Simulation summary

With ωB97X-D3(BJ), we obtain for the reactant complex of the gas-phase ligand exchange MoH2Cp2 + AlCl3 → MoHCp2Cl + AlHCl2 (singlet state) a Mo–H distance (bond broken in the reaction) of 1.67 angstrom, a Mayer bond order of the reaction's scissile Mo–H bond of 0.69, an Al–Cl distance (bond broken in the reaction) of 2.14 angstrom, a Mayer bond order of the reaction's scissile Al–Cl bond of 1.05, a distance between the Mo and Cl atoms that become bonded in the reaction of 3.99 angstrom and a Mayer bond order of the Mo–Cl bond formed in the reaction of 0.00.